First-principles data

CeMg2P2 (P-3m1) | DFT (r2SCAN) | average volume per atom: 21.9 Å3/atom
NiPdCu2 (P4/mmm) | DFT (r2SCAN) | average volume per atom: 12.2 Å3/atom